First-principles data

We ran r²SCAN on CoZn2As (space group P4_2/mnm) and found that its largest atomic moment is 0.92 μB, its magnetisation is 0.18 T, its size of the spin polarisation at Fermi level is 50 % and its lead of parallel spins over the best other order is 24 meV per magnetic atom.

When OsO2 (space group P2_1/c) is calculated with r²SCAN, the largest atomic moment is 0.48 μB, the magnetisation is 0.00 T, the size of the spin polarisation at Fermi level is 0.0 % and the lead of parallel spins over the best other order is -19 meV per magnetic atom.